First-principles data

## orthorhombic W₃MoSe₆Te₂ [Pmm2, no. 25], +2% uniaxial strain along [001]
PBE+D3(BJ) results
calculated band gap Eg: 0.73 eV

## hexagonal KCo₂Mg₉ [P6/mmm, no. 191]
PBEsol results
net magnetic moment μ: 0.02 μ_B/atom

## hexagonal ordered AlAs₀.₅P₀.₅ [P6̄m2, no. 187]
PBE+D3(BJ) results
enthalpy of formation: 0.09 eV per atom

## Mg2TiHfO6 [R3]
PBEsol results
enthalpy of formation: -3.15 eV per atom